DFT results

Crystal, Space group, Functional, Remark, ΔH_mix relative to KS (P-62m) and KO (P-62m) [meV atom⁻¹]
K3S2O, P3, SevenNet-l3i5 (machine-learned potential), doubtful: the cell and its end members may not have kept one structure, -37.51